Relaxed structures from a DFT study of these cases:
- the Pt-C pair (Pt on Ni's site and C off-centre on a vacant Ni site) in NiSi (Pnma); MnP type structure, 96-site supercell
- Pt on Ni's site in NiSi (Pnma); MnP type structure, 96-site supercell
- C off-centre on a vacant Ni site in NiSi (Pnma); MnP type structure, 96-site supercell

They can include metastable forms, forms that only their symmetry keeps from distorting, and reference structures, such as a clean host or a free molecule. Many lattices were held, and may come from another functional. Learned potentials proposed many of the starting structures, and made any amorphous part.

A supercell with Pt in place of Ni and C in place of Ni (1 C, 46 Ni, 1 Pt and 48 Si atoms), relaxed in r2SCAN:
96
Lattice="0 0 -11.1399 0 -10.0301 -5.5699 -10.2255 0 -5.5699" pbc="T T T"
Ni -10.204 -9.197 -21.227
Si -9.331 -9.218 -19.019
Si -9.335 -5.863 -19.029
Ni -7.723 -7.527 -18.426
Ni -5.138 -7.507 -17.75
Si -6.761 -5.854 -17.164
Si -6.745 -9.115 -17.089
Si -8.665 -4.224 -16.271
Si -8.665 -0.791 -16.271
Si -8.601 -7.522 -16.227
Si -3.447 -7.524 -16.247
Ni -10.179 -9.19 -15.657
Ni -5.056 -5.89 -15.668
Ni -10.204 -5.848 -15.657
Ni -5.066 -9.168 -15.624
C -8.393 -2.508 -15.527
Ni -2.51 -9.197 -14.968
Ni -2.5 -5.865 -14.988
Ni -7.648 -5.838 -14.981
Ni -7.638 -9.187 -14.925
Si -6.037 -7.512 -14.363
Si -0.913 -7.53 -14.382
Si -6.048 -4.286 -14.319
Si -6.048 -0.729 -14.319
Si -8.714 -2.508 -13.668
Si -9.335 -9.182 -13.459
Si -4.194 -5.869 -13.47
Si -4.192 -9.213 -13.45
Si -9.331 -5.827 -13.449
Si -4.172 -2.508 -13.347
Ni -7.723 -7.518 -12.856
Ni -2.596 -7.545 -12.869
Ni -2.618 -4.215 -12.888
Ni -2.618 -0.8 -12.888
Ni -7.679 -4.331 -12.787
Ni -7.679 -0.684 -12.787
Ni -10.182 -4.025 -12.298
Ni -10.182 -0.99 -12.298
Ni -5.138 -7.538 -12.18
Ni -0.051 -7.526 -12.188
Ni -5.166 -4.216 -12.16
Ni -0.087 -4.205 -12.24
Ni -5.166 -0.799 -12.16
Si -6.77 -2.508 -11.669
Si -1.729 -2.508 -11.686
Si -6.761 -9.192 -11.594
Si -1.58 -9.237 -11.644
Si -1.663 -5.862 -11.601
Si -6.745 -5.93 -11.519
Si -8.601 -7.523 -10.657
Si -3.447 -7.521 -10.678
Si -8.58 -4.199 -10.662
Si -3.49 -4.202 -10.667
Si -8.58 -0.816 -10.662
Si -3.49 -0.813 -10.667
Ni -0.135 -2.508 -10.19
Ni -5.056 -9.155 -10.098
Ni -10.179 -5.855 -10.087
Ni -5.066 -5.878 -10.054
Ni -10.16 -2.508 -10.103
Ni -5.095 -2.508 -10.104
Ni -7.648 -9.207 -9.411
Ni -2.5 -9.18 -9.418
Ni -7.638 -5.858 -9.355
Ni -2.51 -5.848 -9.398
Ni -7.63 -2.508 -9.419
Ni -2.541 -2.508 -9.432
Si -6.037 -7.533 -8.793
Si -0.913 -7.516 -8.812
Si -6.037 -4.176 -8.805
Si -0.915 -4.153 -8.849
Si -0.915 -0.862 -8.849
Si -6.037 -0.839 -8.805
Si -4.194 -9.176 -7.901
Si -4.192 -5.833 -7.88
Si -9.331 -2.508 -7.898
Si -4.214 -2.508 -7.898
Ni -2.596 -7.5 -7.3
Ni -7.735 -4.173 -7.275
Ni -2.569 -4.163 -7.328
Ni -2.569 -0.852 -7.328
Ni -7.735 -0.842 -7.275
Ni -0.051 -7.519 -6.618
Ni -5.173 -4.193 -6.622
Ni -5.173 -0.822 -6.622
Si -1.58 -5.808 -6.074
Si -1.663 -9.183 -6.032
Si -1.629 -2.508 -6.04
Si -6.936 -2.508 -5.916
Si -3.414 -4.219 -5.152
Si -3.414 -0.797 -5.152
Pt -5.111 -2.508 -4.47
Ni -2.498 -2.508 -3.835
Si -0.93 -4.184 -3.278
Si -0.93 -0.831 -3.278
Ni -0.087 -0.81 -1.1

A supercell with Pt in place of Ni and C in place of Ni (1 C, 46 Ni, 1 Pt and 48 Si atoms), relaxed in r2SCAN:
96
Lattice="0 0 -11.1399 0 -10.0301 -5.5699 -10.2255 0 -5.5699" pbc="T T T"
Ni -10.154 -9.177 -21.249
Si -9.297 -9.186 -19.032
Si -9.338 -5.86 -19.026
Ni -7.719 -7.51 -18.406
Ni -5.15 -7.524 -17.723
Si -6.749 -5.845 -17.156
Si -6.759 -9.195 -17.142
Si -3.454 -7.521 -16.251
Si -8.59 -4.205 -16.253
Si -8.593 -7.564 -16.225
Si -8.561 -0.828 -16.246
Ni -10.212 -9.216 -15.671
Ni -10.182 -5.881 -15.65
Ni -5.06 -5.862 -15.65
Ni -10.155 -2.525 -15.681
Ni -5.06 -9.213 -15.638
Ni -2.464 -9.166 -15.018
Ni -7.657 -5.886 -14.965
Ni -2.499 -5.867 -14.974
Ni -7.654 -2.521 -14.964
Ni -7.602 -9.214 -14.94
Si -6.027 -7.529 -14.384
Si -0.883 -7.521 -14.389
Si -6.031 -0.76 -14.376
Si -6.083 -4.331 -14.269
Si -9.335 -9.194 -13.479
Si -4.136 -9.129 -13.526
Si -9.336 -5.857 -13.452
Si -9.3 -2.515 -13.456
Si -4.179 -5.855 -13.443
Si -4.148 -2.514 -13.353
Ni -7.726 -7.513 -12.878
Ni -2.578 -7.532 -12.874
Ni -2.594 -4.205 -12.858
Ni -7.705 -0.83 -12.866
Ni -2.61 -0.821 -12.879
Ni -7.736 -4.2 -12.818
Ni -5.149 -7.542 -12.202
Ni -0.042 -7.539 -12.184
Ni -0.052 -4.19 -12.201
Ni -5.154 -0.815 -12.178
Ni -5.153 -4.193 -12.135
Si -6.756 -9.169 -11.586
Si -1.641 -9.215 -11.624
Si -6.759 -5.874 -11.576
Si -1.634 -5.868 -11.591
Si -6.751 -2.498 -11.586
Si -1.621 -2.509 -11.632
Si -8.582 -7.512 -10.686
Si -3.459 -7.527 -10.675
Si -3.457 -4.193 -10.665
Si -8.58 -0.837 -10.666
Si -3.446 -0.83 -10.672
Si -8.593 -4.149 -10.64
Ni -5.067 -5.864 -10.078
Ni -10.181 -5.833 -10.082
Ni -10.207 -2.49 -10.095
Ni -5.063 -2.477 -10.061
Ni -5.111 -9.038 -10.028
Ni -2.588 -9.295 -9.495
Ni -2.472 -2.533 -9.453
Ni -7.623 -9.175 -9.397
Ni -2.501 -5.851 -9.399
Ni -7.649 -5.841 -9.391
Ni -7.601 -2.487 -9.372
Si -0.836 -0.837 -8.888
Si -0.956 -7.569 -8.843
Si -6.028 -4.183 -8.825
Si -0.881 -4.185 -8.826
Si -6.048 -7.451 -8.744
Si -5.939 -0.829 -8.639
Si -4.205 -9.174 -7.89
Si -4.183 -5.856 -7.879
Si -9.326 -2.509 -7.9
Si -4.135 -2.546 -7.937
Ni -2.455 -0.837 -7.39
Ni -2.601 -7.526 -7.304
Ni -7.736 -4.225 -7.321
Ni -2.571 -4.17 -7.316
Ni -7.724 -0.812 -7.281
C -4.441 -0.81 -7.223
Ni -5.144 -4.174 -6.663
Ni -0.048 -7.523 -6.631
Ni -0.038 -4.169 -6.615
Ni -0.03 -0.835 -6.635
Si -1.618 -9.192 -6.056
Si -6.841 -2.539 -6.09
Si -1.638 -2.486 -6.05
Si -1.622 -5.856 -6.044
Si -3.953 -0.741 -5.401
Si -3.399 -4.212 -5.142
Pt -5.109 -2.621 -4.461
Ni -2.529 -2.433 -3.887
Si -0.953 -4.148 -3.268
Si -0.932 -0.834 -3.251
Ni -0.028 -0.836 -1.059

A supercell with Pt in place of Ni and C in place of Ni (1 C, 46 Ni, 1 Pt and 48 Si atoms), relaxed in r2SCAN:
96
Lattice="0 0 -11.1399 0 -10.0301 -5.5699 -10.2255 0 -5.5699" pbc="T T T"
Ni -10.174 -9.2 -21.216
Si -9.27 -9.141 -19.002
Si -9.307 -5.856 -19.031
Ni -7.624 -7.373 -18.335
Ni -5.101 -7.678 -17.826
Si -6.777 -9.158 -17.163
Si -6.168 -5.864 -16.969
Si -3.461 -7.552 -16.267
Si -8.591 -0.838 -16.255
Si -8.593 -7.5 -16.219
Si -8.593 -4.21 -16.226
Ni -10.19 -9.184 -15.666
Ni -5.074 -9.175 -15.654
Ni -10.184 -2.519 -15.668
Ni -10.205 -5.852 -15.641
C -5.81 -5.88 -15.114
Ni -7.656 -9.189 -14.969
Ni -2.494 -9.202 -14.968
Ni -2.508 -5.859 -15.022
Ni -7.683 -2.516 -14.969
Ni -7.797 -5.853 -14.878
Si -6.104 -7.579 -14.357
Si -0.898 -7.519 -14.375
Si -6.143 -4.207 -14.308
Si -6.067 -0.756 -14.345
Si -4.293 -5.855 -13.675
Si -9.348 -9.2 -13.459
Si -4.197 -9.176 -13.476
Si -9.345 -2.5 -13.453
Si -9.399 -5.853 -13.382
Si -4.157 -2.506 -13.35
Ni -2.63 -7.49 -12.912
Ni -2.627 -4.219 -12.9
Ni -7.738 -0.823 -12.856
Ni -2.574 -0.842 -12.876
Ni -7.758 -7.551 -12.828
Ni -7.771 -4.16 -12.803
Ni -5.167 -7.484 -12.233
Ni -0.019 -7.504 -12.179
Ni -5.17 -4.236 -12.214
Ni -0.023 -4.196 -12.185
Ni -5.162 -0.803 -12.18
Si -6.769 -9.196 -11.605
Si -1.631 -9.151 -11.644
Si -6.785 -5.864 -11.585
Si -1.651 -5.853 -11.6
Si -6.769 -2.498 -11.612
Si -1.64 -2.544 -11.629
Si -8.605 -7.52 -10.65
Si -3.473 -7.506 -10.707
Si -3.48 -4.198 -10.688
Si -8.594 -0.827 -10.673
Si -3.468 -0.817 -10.681
Si -8.607 -4.181 -10.634
Ni -5.071 -9.176 -10.137
Ni -10.2 -5.852 -10.083
Ni -5.072 -5.863 -10.077
Ni -10.178 -2.5 -10.078
Ni -5.08 -2.503 -10.137
Ni -7.634 -9.188 -9.407
Ni -2.501 -9.199 -9.449
Ni -7.605 -5.858 -9.386
Ni -2.532 -5.855 -9.393
Ni -7.623 -2.504 -9.406
Ni -2.51 -2.498 -9.448
Si -6.017 -7.541 -8.815
Si -0.931 -7.534 -8.818
Si -6.016 -4.167 -8.836
Si -0.928 -4.168 -8.821
Si -6.039 -0.83 -8.842
Si -0.892 -0.837 -8.831
Si -4.168 -9.262 -7.969
Si -4.181 -2.439 -7.969
Si -9.27 -2.555 -7.87
Si -4.21 -5.867 -7.839
Ni -2.604 -7.545 -7.316
Ni -2.601 -4.163 -7.327
Ni -7.729 -0.821 -7.317
Ni -2.576 -0.818 -7.331
Ni -7.629 -4.353 -7.21
Ni -5.1 -4.068 -6.721
Ni -5.155 -0.805 -6.66
Ni -0.07 -7.547 -6.599
Ni -0.07 -4.158 -6.599
Ni -0.043 -0.807 -6.631
Si -1.655 -5.863 -6.056
Si -6.824 -2.536 -6.125
Si -1.64 -9.205 -6.02
Si -1.637 -2.492 -6.033
Si -3.412 -4.192 -5.162
Si -3.422 -0.807 -5.165
Pt -5.094 -2.526 -4.5
Ni -2.485 -2.493 -3.821
Si -0.902 -0.835 -3.257
Si -0.904 -4.184 -3.238
Ni -0.047 -0.864 -1.061

A supercell with Pt in place of Ni and C in place of Ni (1 C, 46 Ni, 1 Pt and 48 Si atoms), relaxed in r2SCAN:
96
Lattice="0 0 -11.1399 0 -10.0301 -5.5699 -10.2255 0 -5.5699" pbc="T T T"
Ni -10.204 -9.208 -21.239
Si -9.326 -9.191 -19.045
Si -9.338 -5.856 -19.031
Ni -7.727 -7.5 -18.452
Ni -5.144 -7.544 -17.773
Si -6.771 -9.152 -17.152
Si -6.747 -5.87 -17.153
Si -8.585 -7.506 -16.26
Si -3.447 -7.552 -16.249
Si -8.594 -4.158 -16.23
Si -8.576 -0.827 -16.244
Ni -10.155 -9.168 -15.684
Ni -5.058 -5.899 -15.651
Ni -10.183 -5.826 -15.653
Ni -10.202 -2.491 -15.67
Ni -5.129 -9.023 -15.59
Ni -2.607 -9.347 -15.087
Ni -7.623 -9.168 -14.966
Ni -2.501 -5.859 -14.976
Ni -7.654 -5.837 -14.964
Ni -7.647 -2.497 -14.945
Si -0.962 -7.572 -14.418
Si -6.057 -7.454 -14.299
Si -6.045 -4.263 -14.335
Si -5.928 -0.772 -14.081
Si -9.298 -9.175 -13.469
Si -4.208 -9.162 -13.463
Si -9.337 -5.854 -13.455
Si -9.332 -2.507 -13.464
Si -4.182 -5.845 -13.444
Si -4.067 -2.541 -13.388
Ni -2.604 -7.514 -12.878
Ni -7.74 -4.21 -12.865
Ni -2.566 -4.191 -12.865
Ni -7.721 -7.509 -12.826
Ni -7.725 -0.83 -12.815
C -4.397 -0.819 -12.698
Ni -0.053 -7.513 -12.205
Ni -5.147 -4.164 -12.18
Ni -0.042 -4.171 -12.189
Ni -5.149 -7.515 -12.144
Si -6.743 -9.201 -11.57
Si -1.613 -9.184 -11.648
Si -6.755 -5.844 -11.569
Si -1.637 -5.848 -11.592
Si -6.769 -2.54 -11.593
Si -1.628 -2.481 -11.632
Si -4.058 -0.814 -10.845
Si -3.454 -7.512 -10.676
Si -8.587 -4.197 -10.676
Si -3.456 -4.155 -10.656
Si -8.562 -0.833 -10.657
Si -8.583 -7.559 -10.644
Ni -10.181 -5.882 -10.083
Ni -5.06 -5.85 -10.078
Ni -10.156 -2.53 -10.113
Ni -5.051 -9.218 -10.036
Ni -5.129 -2.646 -10.026
Ni -2.464 -9.158 -9.459
Ni -2.604 -2.35 -9.518
Ni -7.593 -9.217 -9.365
Ni -7.646 -5.873 -9.388
Ni -2.501 -5.849 -9.403
Ni -7.622 -2.525 -9.397
Si -0.958 -4.131 -8.85
Si -6.017 -0.824 -8.891
Si -6.021 -7.522 -8.811
Si -0.882 -7.515 -8.822
Si -6.049 -4.251 -8.754
Si -0.921 -0.834 -8.827
Si -4.094 -9.146 -7.911
Si -4.183 -5.859 -7.882
Si -9.292 -2.52 -7.894
Si -4.213 -2.528 -7.901
Ni -2.569 -7.522 -7.307
Ni -7.725 -4.22 -7.278
Ni -2.599 -4.181 -7.316
Ni -7.7 -0.81 -7.327
Ni -2.619 -0.836 -7.334
Ni -5.154 -0.814 -6.666
Ni -0.034 -7.535 -6.612
Ni -5.146 -4.203 -6.6
Ni -0.051 -4.188 -6.633
Ni -0.023 -0.831 -6.629
Si -1.628 -9.215 -6.058
Si -6.822 -2.498 -6.083
Si -1.618 -2.509 -6.071
Si -1.625 -5.864 -6.037
Si -3.395 -0.793 -5.153
Si -3.42 -4.224 -5.136
Pt -5.08 -2.46 -4.462
Ni -2.448 -2.541 -3.879
Si -0.886 -4.191 -3.254
Si -0.83 -0.834 -3.334
Ni -2.419 -0.823 -1.834
Ni -0.017 -0.831 -1.074
